DFT results

Zn3SiGe2N6 (C2/m), neutral Zn vacancy (site 2 of 2), 36-atom cell, from the pure elements by r2SCAN → formation energy 2.37 eV
Ba2Hf7O16 (R-3), neutral O vacancy (site 3 of 4), 25-atom cell, from the pure elements by SevenNet-0 (machine-learned potential) → formation energy 6.95 eV
SnSi5C4Ge2 (P3m1, trigonal), neutral Si vacancy (site 3 of 5), 36-atom supercell, elemental reference states by SevenNet-0 (machine-learned potential) → formation energy -0.20 eV
TaNbW2S8 (Imm2, orthorhombic), neutral W vacancy, 24-atom supercell, elemental reference states by PET-OMat-S (machine-learned potential) (remark: doubtful: it includes the strain energy of another functional's geometry) → formation energy 6.19 eV
Sc2In2AlN5 (Imm2, orthorhombic), neutral Sc vacancy (site 2 of 2), 30-atom supercell, elemental reference states by PET-OMat-S (machine-learned potential) → formation energy 8.38 eV
Sn2GeSiO8 (P2/m, monoclinic), neutral O vacancy (next to 1 Ge and 2 Sn), 48-atom supercell, elemental reference states by PBEsol → formation energy 3.60 eV
Ti3CN2 (Immm, orthorhombic), neutral Ti vacancy (site 2 of 2), 30-atom supercell, elemental reference states by SevenNet-0 (machine-learned potential) → formation energy 4.77 eV
Mo2S3Se (P-3m1), neutral Mo vacancy (next to 3 S and 3 Se), 36-atom cell, from the pure elements by PET-OMat-S+D3(BJ) (machine-learned potential) → formation energy 5.31 eV
FePd (P6_3/mmc, hexagonal), neutral Pd on the Fe site, 36-atom host supercell, Fe-rich regime by PBEsol → formation energy -0.52 eV
In2Ga3AlAs6 (Pm), neutral As-on-In antisite (site 1 of 2), 24-atom cell, from the pure elements by PBEsol (remark: doubtful) → formation energy 1.54 eV
B20 CoSi (P213), neutral Si vacancy, 32-atom cell, Co-rich by MACE-MPA-0 (machine-learned potential) → formation energy 0.63 eV
In2GaP3 (P3m1, trigonal), neutral Ga vacancy, 24-atom supercell, elemental reference states by PBEsol (remark: doubtful) → formation energy 3.98 eV
GeSi2N4 (Pm), neutral Si vacancy (site 2 of 4), 42-atom cell, from the pure elements by r2SCAN (remark: doubtful: it includes the strain energy of another functional's geometry) → formation energy 11.61 eV
2H-SiC, neutral C on the Si site, in-plane strain: -0.75% biaxial, plane: (0001), cell size: 36 atoms, μ_C at the C-rich limit by MACE-MPA-0 (machine-learned potential) → formation energy 3.10 eV
Ta2NbC3 (Immm, orthorhombic), neutral Nb vacancy, 30-atom supercell, elemental reference states by LDA (remark: doubtful: it includes the strain energy of another functional's geometry) → formation energy 4.77 eV
GeSi9 (Cm, monoclinic), neutral Si vacancy (site 2 of 9), 30-atom host supercell, Si-rich regime by PET-MAD-S 1.6 (machine-learned potential) → formation energy 4.08 eV
Al3In (I4/mmm), neutral In vacancy, 36-atom cell, In-rich by MACE-MPA-0 (machine-learned potential) → formation energy 0.28 eV
stannite-type Cu2CdSnSe4, neutral Se vacancy, 32-atom supercell, elemental reference states by PBE (remark: doubtful: it includes the strain energy of another functional's geometry) → formation energy 1.42 eV
K2WO4 (C2/m), neutral O vacancy (site 1 of 3), 28-atom cell, from the pure elements by PBEsol → formation energy 4.92 eV
IrCu5Al6 (Pmmm, orthorhombic), neutral Cu vacancy (next to 8 Al, 5 Cu and 1 Ir), 24-atom supercell, elemental reference states by LDA (remark: doubtful: it includes the strain energy of another functional's geometry) → formation energy 0.37 eV
TaSSe (P3m1, trigonal), neutral Se vacancy (site 1 of 4), 36-atom supercell, elemental reference states by PET-OMat-S (machine-learned potential) (remark: doubtful: it includes the strain energy of another functional's geometry) → formation energy 2.95 eV
Al4BAs5 (R3m, rhombohedral), neutral Al vacancy (site 3 of 4), 40-atom supercell, elemental reference states by PBE (remark: doubtful) → formation energy 3.14 eV
ScGaN2 (P3m1, trigonal), neutral N vacancy (next to 3 Ga and 1 Sc), 36-atom supercell, elemental reference states by AM05 (remark: doubtful: it includes the strain energy of another functional's geometry) → formation energy 3.48 eV
SnSi9 (Cm, monoclinic), neutral Si vacancy (site 3 of 9), 30-atom host supercell, Sn-rich regime by PBE → formation energy 2.04 eV
Sn2S3Se (Ima2), neutral H interstitial, 24-atom cell, from the pure elements by PBEsol (remark: doubtful: it includes the strain energy of another functional's geometry) → formation energy 0.17 eV
In2GaAsSb2 (Pmn2_1, orthorhombic), neutral Sb on the As site, 24-atom supercell, elemental reference states by LDA (remark: doubtful: it includes the strain energy of another functional's geometry) → formation energy 0.18 eV
HfZr2TiO8 (C222), neutral Hf-on-Zr antisite, 36-atom cell, from the pure elements by r2SCAN+rVV10 → formation energy -0.21 eV
LaAu (Cmcm, orthorhombic), neutral interstitial B, in-plane strain: -0.5% biaxial, plane: (001), cell size: 24 atoms, μ_La at the La-rich limit by PET-OMat-S (machine-learned potential) → formation energy 1.22 eV
Ge5SiN8 (I-4, tetragonal), neutral N vacancy (next to 2 Ge and 1 Si), 28-atom supercell, elemental reference states by r2SCAN → formation energy 3.66 eV
α-Si3N4 (P31c), neutral N vacancy (site 2 of 4), 28-atom cell, N-rich by PBE (remark: doubtful) → formation energy 5.49 eV
TiNbRu2 (Fm-3m), neutral Ti-on-Nb antisite, 32-atom cell, from the pure elements by MACE-MPA-0 (machine-learned potential) → formation energy -1.26 eV
Cd3SeTe2 (P3m1, trigonal), neutral Cd vacancy (next to 1 Se and 3 Te), 24-atom supercell, elemental reference states by PBE → formation energy 2.57 eV